With r2SCAN, we obtain for Si-site Ge (GeSi) (6-fold site) in Hf2Ni12Si7 (space group P-3) (1 in 14) a DOS near EF (about ±0.4 eV) of 0.478 states/eV per atom.
With r2SCAN, we obtain for the neutral B interstitial (B_i) in Hf5In3 (space group Cmmm) (32-atom cell) a DOS near EF (about ±0.4 eV) of 0.709 states/eV per atom.
Calculations on C-site N (NC) (site 4 of 5) in NbWSi3C5 (space group P3m1) (1 in 20) with HSE12 yield a DOS near EF (about ±0.4 eV) of 0.200 states/eV per atom.
Calculations on Pt8ZnCd5Al2 (space group Amm2) with r²SCAN+SOC yield a DOS near EF (about ±0.4 eV) of 0.242 states/eV per atom.
With HSE06, we obtain for NpPd2Si2 (space group I4/mmm) (remark: not the ground state) a DOS near EF (about ±0.4 eV) of 0.484 states/eV per atom, a spin polarization near the Fermi level of -1.66 % and a highest spin magnetic moment among all atomic sites of 3.705 Bohr magnetons.
Calculations on Nb5AsTe2 (space group P1) (middle pair) with r2SCAN yield a DOS near EF (about ±0.4 eV) of 0.576 states/eV per atom and an energy change ΔE on forming the pair from isolated defects of -0.556 eV.
Calculations on a neutral Mn-on-Pt antisite defect (MnPt) (next to 1 Mn and 11 Pt) in MnPt8 (space group I4/mmm) (27-atom cell) with r2SCAN yield a DOS near EF (about ±0.4 eV) of 0.961 states/eV per atom, a spin polarization near the Fermi level of 20.89 % and a highest spin magnetic moment among all atomic sites of 4.140 Bohr magnetons.
Calculations on the neutral Ir vacancy (VIr) in Mg2IrSi2 (space group P4/mbm) (40-atom cell) with OFR2 yield a DOS near EF (about ±0.4 eV) of 0.210 states/eV per atom.
With PBEsol, we obtain for V8N (space group P4_2/mnm) a DOS near EF (about ±0.4 eV) of 1.030 states/eV per atom.
Calculations on Sn substituting for Ga in Ba3Ga2Si4 (space group C2/m) (1 in 6) with BEEF-vdW yield a DOS near EF (about ±0.4 eV) of 0.439 states/eV per atom.
Calculations on Se-site P (PSe) in TaPtSe2Te2 (space group P-3m1) (1 in 8) with rVV10 yield a DOS near EF (about ±0.4 eV) of 0.427 states/eV per atom.
With rMS-RPBEl, we obtain for a neutral As vacancy in CaLaPd2As2 (space group P-3m1) (24-atom cell) (remark: doubtful) a DOS near EF (about ±0.4 eV) of 0.319 states/eV per atom.
Calculations on Ta-site Pt (PtTa) in tantalum disulfide (space group R-3m) (25% Pt) with LAK yield a DOS near EF (about ±0.4 eV) of 0.375 states/eV per atom.
With r²SCAN+SOC, we obtain for PdNi4AlP (space group P4/mmm) a DOS near EF (about ±0.4 eV) of 0.278 states/eV per atom.
With HSE06, we obtain for CaMg6Zn6 (space group P6/mmm) a DOS near EF (about ±0.4 eV) of 0.260 states/eV per atom.
Calculations on RuNiCu (space group P3m1) with LDA yield a DOS near EF (about ±0.4 eV) of 1.206 states/eV per atom.
With HSE06, we obtain for vanadium-site Mo (Mo_V) in L10 VRh (1 in 16) a DOS near EF (about ±0.4 eV) of 0.705 states/eV per atom.
With HSE06, we obtain for the neutral Sn vacancy (VSn) in Rh6In3B2Sn2 (space group P-62m) (26-atom cell) a DOS near EF (about ±0.4 eV) of 0.325 states/eV per atom.
Calculations on Hf-site Ti (TiHf) in hafnium tritelluride (space group P2_1/m) (1 in 8) with HSE06+D3(BJ) yield a DOS near EF (about ±0.4 eV) of 0.237 states/eV per atom.
Calculations on a neutral W-on-Se antisite defect (WSe) (site 1 of 4) in TaW3Se8 (space group Imm2) (24-atom cell) with GFN1-xTB (tight binding) yield a DOS near EF (about ±0.4 eV) of 0.208 states/eV per atom.
Calculations on Cr substituting for Zr (8-fold site) in Mn5Si3-type Zr5Si3 (space group P63/mcm) (10% Cr) with r2SCAN yield a DOS near EF (about ±0.4 eV) of 0.499 states/eV per atom.
With rev-vdW-DF2, we obtain for ZrMo3S7Te (space group P3m1) a DOS near EF (about ±0.4 eV) of 0.187 states/eV per atom.
With BEEF-vdW, we obtain for L21 MnIr2Ga a DOS near EF (about ±0.4 eV) of 0.546 states/eV per atom, a spin polarization near the Fermi level of 88.56 % and a highest spin magnetic moment among all atomic sites of 3.400 Bohr magnetons.
Calculations on Pt5Al3 (space group Pbam) with r²SCAN+rVV10 yield a DOS near EF (about ±0.4 eV) of 0.275 states/eV per atom.